Computed values

Within r²SCAN+rVV10, the D022 titanium trialuminide (112) surface [I4/mmm] is found to have a surface energy of 1.80 J m-2.
the CuIO2Sr2 (10-14) surface [R-3m] was studied in r²SCAN+rVV10, where its surface energy equals 0.54 J m-2.
the AlAu2Zr (311) surface [Fm-3m] was studied in r²SCAN+rVV10 (remark: perhaps lowered by a distortion), where its surface energy equals 1.60 J m-2.
the LiSc2Tc (111) surface [Fm-3m] (differently terminated) was studied in r2SCAN, where its surface energy equals 1.29 J m-2.
the Heusler AlCu2Zr (111) surface [Fm-3m] was studied in r²SCAN+rVV10, where its surface energy equals 2.14 J m-2.
Within r2SCAN, the PoS15Zn16 (100) surface [I-43m] is found to have a surface energy of 0.84 J m-2.
the LiSn3 (112) surface [I4/mmm] was studied in r²SCAN+rVV10, where its surface energy equals 0.47 J m-2.